crystal, symmetry, system, method, "shortest Cu-Cu distance (among the unstrained crystal's neighbours, at the highest stress) [Å]", "longest Cu-Cu distance (among the unstrained crystal's neighbours, at the highest stress) [Å]"
Cu, Fm3̄m, "under a constant hydrostatic tension of 2 GPa, in shear on (111) along [11-2], other stresses relaxed, stress and strain counted from the hydrostatic state", r²SCAN, 2.49, 2.68